First-principles data

r²SCAN+rVV10 with independent particles and r²SCAN+rVV10's gap, at long wavelengths run on SrP (P-62m) finished: long-wave birefringence by independent particles = 0.528, long-wave refractive index by independent particles = 2.72